Crystal  Space group  Functional  Calculated band gap [eV]
C4H7CdIN2OS2  P21/c  r²SCAN+rVV10  3.70